Formula; Space group; System; Method; Remark; Result
Mg2CdZnO4; P4/mmm; neutral Cd vacancy, 32-atom cell; DFT-PBEsol; doubtful: the moment doesn't fit the electron count, so bands are partly filled on this k-mesh; "cell spin magnetic moment 1.031 Bohr magnetons; largest local magnetic moment (spin contribution) 0.183 Bohr magnetons"
Al6BP7; R3m; neutral vacant P site (site 4 of 7), 56-atom supercell; DFT (LDA); doubtful: the moment doesn't fit the electron count, so bands are partly filled on this k-mesh; "cell spin magnetic moment 0.556 Bohr magnetons; largest local magnetic moment (spin contribution) 0.032 Bohr magnetons"
CsLi2Br3; P-4m2; Se substituting for Br (4-fold site), 1 in every 24 substituted; DFT-r2SCAN; -; "cell spin magnetic moment 1 Bohr magnetons; largest local magnetic moment (spin contribution) 0.587 Bohr magnetons"
BiTaO4; P-1; C substituting for O (site 2 of 8), 3.12% C; DFT-r2SCAN; -; cell spin magnetic moment 2 Bohr magnetons